Computed values

1. orthorhombic CrTiZrN$_3$ (Imm2), biaxial ε$_∥$ = +2%, (001) plane: DFT (PBE) calculated band gap E$_g$ 0.00 eV
2. orthorhombic HfZrTi$_2$Se$_8$ (C222): RPBE calculated band gap E$_g$ 0.00 eV
3. tetragonal Pb$_2$SnTiO$_6$ (P4mm): HSEsol calculated band gap E$_g$ 3.19 eV
4. trigonal CrMoN$_2$ (P$\bar{3}$m1): DFT (PBEsol) calculated band gap E$_g$ 0.00 eV
5. orthorhombic HfVMo$_2$N$_4$ (Pmm2), in the HfZrMo$_2$N$_4$ lattice: r2SCAN meta-GGA calculated band gap E$_g$ 0.00 eV
6. In3GaTe4 (I422), -2.4% uniaxial strain along [001]: DFT (PBEsol) calculated band gap E$_g$ 0.00 eV
7. cubic Cs$_2$TlGaF$_6$ (Fm$\bar{3}$m): PBE+D3(BJ) calculated band gap E$_g$ 4.72 eV
8. tetragonal PbVO$_3$ (P4mm), ↑↓↑↓ spin stacking of (001) planes: PBE+D3(BJ) (remark: doubtful: the gap is so narrow that the bands may be crossed or inverted) calculated band gap E$_g$ 0.09 eV
9. HfTi3O8 (Cm), +3.6% biaxial strain in the (001) plane: DFT-LDA calculated band gap E$_g$ 1.86 eV
10. orthorhombic NbMoO$_4$ (Cmmm), under 2 GPa: DFT (PBE) calculated band gap E$_g$ 0.00 eV
11. tetragonal Sc$_3$InAlN$_5$ (I4mm): DFT (PBEsol) calculated band gap E$_g$ 0.27 eV
12. monoclinic In$_2$Al$_2$BAs$_5$ (Cm), biaxial ε$_∥$ = -1%, (001) plane: HSE06@PBE calculated band gap E$_g$ 1.07 eV